Simulation summary

Within r2SCAN+rVV10, initially bare cubic TaN(100), after adsorbing 2.6 H per nm² (0.77 nm² cell) (remark: r2SCAN+rVV10's magnetism here may be an artefact; the starting surface has a lower form) is found to have an initial mean Bader charge of surface Ta later bonded to 1 added H of 1.90 e, a post-modification mean Bader charge of surface Ta bound to 1 added H of 2.05 e, a d$_{bb}$(Ta–N), mean over intact back bonds, before modification, surface Ta bonded to 1 added H of 2.189 angstrom and a ⟨d(Ta–N)⟩ of the intact back bonds after modification for surface Ta bonded to 1 of the added H atoms of 2.233 angstrom.

Within r2SCAN+rVV10, hydroxylated α-Al2O3(1-102), with 4.1 terminal OH and 4.1 bridging OH per nm², after adsorbing 6.6 HCl per nm² (1.22 nm² slab cell) (remark: a rebuilt layer, which a real surface needn't reach; the starting surface has a lower form) is found to have an initial mean Bader charge of surface Al later bonded to 1 added Cl of 2.59 e, a post-modification mean Bader charge of surface Al bound to 1 added Cl of 2.58 e, a d$_{bb}$(Al–O), mean over intact back bonds, before modification, surface Al bonded to 1 added Cl of 1.889 angstrom and a ⟨d(Al–O)⟩ of the intact back bonds after modification for surface Al bonded to 1 of the added Cl atoms of 1.923 angstrom.

Within r2SCAN+rVV10, O-modified H:Si$_{0.5}$Ge$_{0.5}$(100)-(2×1) (13.1 O adsorbed per nm², initially one H per dimer atom) (1.23 nm² slab cell) (remark: a rebuilt layer, which a real surface needn't reach; one random arrangement of the alloy) is found to have an average Bader charge before modification on lifted surface Si bonded to 2 added O of 0.09 e, a mean q$_{Bader}$(Si) after modification, lifted surface Si bonded to 2 added O atoms of 2.60 e, a ⟨d(Si–Ge)⟩ before modification (unbroken back bonds, lifted surface Si bound to 2 added O) of 2.400 angstrom and a mean bond length after surface treatment for the retained back bonds to germanium of a lifted surface silicon atom binding 2 added O of 2.368 angstrom.

Within r2SCAN+rVV10, initially bare monoclinic WO3(001), after replacing 0.9 O per nm² by S (1.08 nm² cell) is found to have an initial mean Bader charge of surface W later bonded to 1 added S of 3.12 e, a post-modification mean Bader charge of surface W bound to 1 added S of 2.79 e, a d$_{bb}$(W–O), mean over intact back bonds, before modification, surface W bonded to 1 added S of 2.007 angstrom and a ⟨d(W–O)⟩ of the intact back bonds after modification for surface W bonded to 1 of the added S atoms of 2.011 angstrom.

Within r2SCAN+rVV10, initially clean anatase TiO$_{2}$(001) after substitution of 7.0 O atoms per nm², each by 2 Cl (1.28 nm² slab cell) (remark: a rebuilt layer, which a real surface needn't reach; the starting surface has a lower form) is found to have an average Bader charge before modification on lifted surface Ti bonded to 3 added Cl of 2.29 e, a mean q$_{Bader}$(Ti) after modification, lifted surface Ti bonded to 3 added Cl atoms of 2.10 e, a ⟨d(Ti–O)⟩ before modification (unbroken back bonds, lifted surface Ti bound to 3 added Cl) of 2.194 angstrom and a mean bond length after surface treatment for the retained back bonds to oxygen of a lifted surface titanium atom binding 3 added Cl of 1.784 angstrom.

Within r2SCAN+rVV10, reconstructed clean C54-TiSi$_{2}$(001) after adsorption of 0.6 O per nm² (1.57 nm² slab cell) (remark: a rebuilt layer, which a real surface needn't reach) is found to have an initial mean Bader charge of surface Ti later bonded to 1 added O of 1.18 e, a post-modification mean Bader charge of surface Ti bound to 1 added O of 1.35 e, a mean bond length before surface modification of the Ti–Si and Ti–Ti backbonds that stay unbroken (surface Ti that binds 1 of the added O atoms) of 2.649 angstrom and an average length of intact back bonds to Si and Ti after modification, for surface Ti bonded to 1 added O of 2.697 angstrom.

the initially bare rutile GeO$_{2}$(110) surface at HCl coverage of 5.6 nm⁻² (1.07 nm² slab cell) was studied in r2SCAN+rVV10 (remark: sensitive to the slab's thickness), where its initial mean Bader charge of surface Ge later bonded to 1 added Cl equals 2.53 e, its post-modification mean Bader charge of surface Ge bound to 1 added Cl equals 2.48 e, its d$_{bb}$(Ge–O), mean over intact back bonds, before modification, surface Ge bonded to 1 added Cl equals 1.852 angstrom and its ⟨d(Ge–O)⟩ of the intact back bonds after modification for surface Ge bonded to 1 of the added Cl atoms equals 1.905 angstrom.

Within r2SCAN+rVV10, GaN(10-10), with one F on each top Ga and one H on each top N, after adsorbing 8.1 HF per nm² (0.99 nm² cell) (remark: a rebuilt layer, which a real surface needn't reach) is found to have an average Bader charge before modification on lifted surface Ga bonded to 3 added F of 1.80 e and a mean q$_{Bader}$(Ga) after modification, lifted surface Ga bonded to 3 added F atoms of 2.17 e.

Within r2SCAN+rVV10, an a-Si$_{2}$N$_{2}$O surface with 1.7 NH$_{2}$, 3.4 OH and 3.4 NH per nm², after 6.8 HF per nm² have adsorbed (1.18 nm² slab cell) (remark: a rebuilt layer, which a real surface needn't reach; one patch of a glass that a learned potential made; the starting surface has a lower form) is found to have an average Bader charge before modification on lifted surface Si bonded to 2 added F of 3.22 e and a mean q$_{Bader}$(Si) after modification, lifted surface Si bonded to 2 added F atoms of 3.35 e.

Within r2SCAN+rVV10, S-covered ZrN(100) at a coverage of 19.1 S atoms/nm², starting from the clean surface (0.84 nm² slab cell) (remark: a rebuilt layer, which a real surface needn't reach; the slab may be too thin) is found to have an average Bader charge before modification on lifted surface Zr bonded to 4 added S of 1.96 e, a mean q$_{Bader}$(Zr) after modification, lifted surface Zr bonded to 4 added S atoms of 2.22 e, a ⟨d(Zr–N)⟩ before modification (unbroken back bonds, lifted surface Zr bound to 4 added S) of 2.318 angstrom and a mean bond length after surface treatment for the retained back bonds to nitrogen of a lifted surface zirconium atom binding 4 added S of 2.095 angstrom.

Within r2SCAN+rVV10, clean hexagonal La$_{2}$O$_{3}$(0001) after uptake of 11.6 HCl/nm² (1.20 nm² slab cell) (remark: a rebuilt layer, which a real surface needn't reach) is found to have an initial mean Bader charge of surface O later bonded to 1 added H of -1.40 e, a post-modification mean Bader charge of surface O bound to 1 added H of -1.33 e, a d$_{bb}$(O–La), mean over intact back bonds, before modification, surface O bonded to 1 added H of 2.538 angstrom and a ⟨d(O–La)⟩ of the intact back bonds after modification for surface O bonded to 1 of the added H atoms of 2.575 angstrom.

AlN(0001) with 75% of the surface Al atoms terminated by NH$_{2}$ and 25% by NH$_{3}$, after adsorption of 8.0 HCl/nm² (1.00 nm² slab cell) was studied in r2SCAN+rVV10 (remark: the polar slab has an unscreened field), where its initial mean Bader charge of surface Al later bonded to 1 added Cl equals 2.50 e, its post-modification mean Bader charge of surface Al bound to 1 added Cl equals 2.49 e, its d$_{bb}$(Al–N), mean over intact back bonds, before modification, surface Al bonded to 1 added Cl equals 1.898 angstrom and its ⟨d(Al–N)⟩ of the intact back bonds after modification for surface Al bonded to 1 of the added Cl atoms equals 1.881 angstrom.

Within r2SCAN+rVV10, initially bare MgO(100) after replacing 11.4 O per nm² with S (1.41 nm² slab cell) (remark: a rebuilt layer, which a real surface needn't reach; the slab may be too thin) is found to have an initial mean Bader charge of surface Mg later bonded to 1 added S of 1.74 e, a post-modification mean Bader charge of surface Mg bound to 1 added S of 1.74 e, a d$_{bb}$(Mg–O), mean over intact back bonds, before modification, surface Mg bonded to 1 added S of 2.102 angstrom and a ⟨d(Mg–O)⟩ of the intact back bonds after modification for surface Mg bonded to 1 of the added S atoms of 2.108 angstrom.

initially bare α-quartz SiO2(0001), closed by siloxane bridges, after replacing 7.0 O per nm² by S (1.44 nm² cell) was studied in r2SCAN+rVV10, where its average Bader charge before modification on lifted surface Si bonded to 3 added S equals 3.35 e, its mean q$_{Bader}$(Si) after modification, lifted surface Si bonded to 3 added S atoms equals 2.93 e, its ⟨d(Si–O)⟩ before modification (unbroken back bonds, lifted surface Si bound to 3 added S) equals 1.613 angstrom and its mean bond length after surface treatment for the retained back bonds to oxygen of a lifted surface silicon atom binding 3 added S equals 1.626 angstrom.

Within r2SCAN+rVV10, initially bare Nb(110), after adsorbing 3.3 O per nm² (0.92 nm² cell) is found to have an initial mean Bader charge of surface Nb later bonded to 1 added O of -0.11 e, a post-modification mean Bader charge of surface Nb bound to 1 added O of 0.31 e, a mean Nb–Nb back-bond length before modification, for back bonds that stay intact, surface Nb bonded to 1 of the added O of 2.827 angstrom and an average backbond length to Nb after the modification for surface Nb bound to 1 of the added O (intact backbonds only) of 2.856 angstrom.

initially bare Ge(100), with buckled dimers (p(2×2)), after adsorbing 3.1 I per nm² (1.28 nm² cell) was studied in r2SCAN+rVV10, where its initial mean Bader charge of surface Ge later bonded to 1 added I equals 0.07 e, its post-modification mean Bader charge of surface Ge bound to 1 added I equals 0.26 e, its mean Ge–Ge back-bond length before modification, for back bonds that stay intact, surface Ge bonded to 1 of the added I equals 2.500 angstrom and its average backbond length to Ge after the modification for surface Ge bound to 1 of the added I (intact backbonds only) equals 2.486 angstrom.